DFT results

Mo4TiSSe9 (P3m1) | rVV10 | stiffness matrix element C33: 47.21 GPa | stiffness matrix element C44: 13.46 GPa | Poisson's ratio (Hill): 0.254
HfZr4Zn5 (P4/mmm) | HSE | stiffness matrix element C33: 154.3 GPa | stiffness matrix element C44: 84.70 GPa | Poisson's ratio (Hill): 0.285 | polycrystalline longitudinal sound velocity: 4.892 km s⁻¹ | polycrystalline transverse sound velocity: 2.684 km s⁻¹ | elastic Debye temperature θD: 337.5 K
Ta3Cr4 intermetallic (I4/mmm) | r²SCAN | stiffness matrix element C33: 395.5 GPa | stiffness matrix element C44: 52.62 GPa | Poisson's ratio (Hill): 0.361 | polycrystalline longitudinal sound velocity: 5.141 km s⁻¹ | polycrystalline transverse sound velocity: 2.395 km s⁻¹ | elastic Debye temperature θD: 331.7 K
AgInSTe (R3m) | GGA-PBEsol | stiffness matrix element C33: 74.30 GPa | stiffness matrix element C44: 10.40 GPa | Poisson's ratio (Hill): 0.418 | polycrystalline longitudinal sound velocity: 3.371 km s⁻¹ | polycrystalline transverse sound velocity: 1.262 km s⁻¹ | elastic Debye temperature θD: 139.4 K
tantalum tungsten molybdenum sulfide TaWMo2S8 (P3m1) | rVV10 | stiffness matrix element C33: 58.73 GPa | stiffness matrix element C44: 11.67 GPa | Poisson's ratio (Hill): 0.257
W2Ir3Ru3 intermetallic (P-3m1) | GGA-PBEsol | stiffness matrix element C33: 735.6 GPa | stiffness matrix element C44: 197.8 GPa | Poisson's ratio (Hill): 0.249 | polycrystalline longitudinal sound velocity: 5.995 km s⁻¹ | polycrystalline transverse sound velocity: 3.465 km s⁻¹ | elastic Debye temperature θD: 474.5 K
W2ZrS5Te (P3m1) | GFN1-xTB (tight binding) (remark: doubtful: it relaxed to a cell whose proportions differ from the given one's by over 8%) | stiffness matrix element C33: 96.02 GPa | stiffness matrix element C44: 12.04 GPa | Poisson's ratio (Hill): 0.289
rhodium aluminum silicide Rh3Al3Si (R-3m) | HSE | stiffness matrix element C33: 308.0 GPa | stiffness matrix element C44: 50.35 GPa | Poisson's ratio (Hill): 0.367 | polycrystalline longitudinal sound velocity: 6.153 km s⁻¹ | polycrystalline transverse sound velocity: 2.823 km s⁻¹ | elastic Debye temperature θD: 390.1 K
Sr3Mg4Y (P4/mmm) | GGA-PBEsol | stiffness matrix element C33: 32.63 GPa | stiffness matrix element C44: 23.36 GPa | Poisson's ratio (Hill): 0.256 | polycrystalline longitudinal sound velocity: 3.922 km s⁻¹ | polycrystalline transverse sound velocity: 2.246 km s⁻¹ | elastic Debye temperature θD: 232.2 K
MgMnCo2 intermetallic (R-3m), on the lattice of MgMnRh2 | GGA-PBEsol (remark: doubtful) | stiffness matrix element C33: 148.4 GPa | stiffness matrix element C44: 40.20 GPa | maximum site-projected spin moment: 3.189 μB | Poisson's ratio (Hill): 0.215 | polycrystalline longitudinal sound velocity: 4.498 km s⁻¹ | polycrystalline transverse sound velocity: 2.709 km s⁻¹
lithium niobium fluoride Li2NbF6 (P-31m) | r²SCAN | stiffness matrix element C33: 118.0 GPa | stiffness matrix element C44: 46.45 GPa | Poisson's ratio (Hill): 0.290 | polycrystalline longitudinal sound velocity: 5.364 km s⁻¹ | polycrystalline transverse sound velocity: 2.919 km s⁻¹ | elastic Debye temperature θD: 440.1 K
cesium titanium tungsten nitride Cs2TiWN4 (I-4) | HSE | stiffness matrix element C33: 116.4 GPa | stiffness matrix element C44: 51.39 GPa | Poisson's ratio (Hill): 0.290 | polycrystalline longitudinal sound velocity: 4.810 km s⁻¹ | polycrystalline transverse sound velocity: 2.617 km s⁻¹ | elastic Debye temperature θD: 319.2 K